According to DFT-r2SCAN, the (112̄0) WB₂ surface (R3̄m) (4.5 Å thin film) has an avg. NN distance r_NN of 1.891 Å, a geometric slab thickness excluding atomic radii of 3.116 Å and a minimum interatomic distance of 1.654 Å.
At the DFT-r2SCAN level, the (001) surface of Sr8N4O (F-43m) (16.2 Å film) shows an avg. NN distance r_NN of 2.524 Å, a geometric slab thickness excluding atomic radii of 13.67 Å and a minimum interatomic distance of 2.424 Å.